We ran rev-vdW-DF2//r2SCAN+rVV10 on the reaction O-[C3H9Si]* + RuCp2 → O-Ru(C5H5)* + [C3H9Si]C5H5 (RuCp2 = bis(cyclopentadienyl)ruthenium) at a full inhibitor layer of (dimethylamino)trimethylsilane (bound by SiMe3(NMe2) + H* → SiC3H9* + C2H7N; 2.8 per nm²), less one molecule per cell, on a-SiO2 with a surface OH coverage of 4.1 per nm² (1.45 nm² periodic slab model) (remark: not checked against measurements; one patch of a glass that a learned potential made; the slab has a lower form) and found that its reaction energy from the separated reactants to the adsorbed products is 2.18 eV and its overall reaction energy, separated reactants to separated products is 3.16 eV.
When an O atom (bonded to 2 Ga and 1 Zn; 3.71 Å from the defect) at interstitial H (charge +1; as a hydroxyl; nearest metals Ga at 2.5 Å, Zn at 2.5 Å, Zn at 2.9 Å, In at 3.1 Å and In at 3.4 Å) in low-density a-InGaZnO4 (ρ = 5.24 g/cm³) is calculated with r2SCAN (remark: not checked against measurements; a learned potential made the glass; without the cell's charged background, about 0.2 eV higher per unit of positive charge; with the core hole its sign may differ), the initial-state O 1s binding energy relative to the average for oxygen in the defect-free film is -0.34 eV and the initial-state O 1s core-level binding energy shift relative to the same atom in the defect-free structure is 0.15 eV.